Formula & System & Theory & Bader effective charge of palladium in the ground state [e] & Final-state Bader charge of Pd, including the core-hole charge [e] \\
\hline
adsorbate-free Pd (111) facet & surface Pd atom (bonded to 9 Pd, and to N of the adsorbate; 0.2 Å above the adsorbate-free surface's top heavy atom; one of 2 alike) beside intact adsorbed Hf(NMe2)4, at a coverage of 0.95/nm² & r2SCAN on r2SCAN+rVV10 geometries & 0.14 & 0.26 \\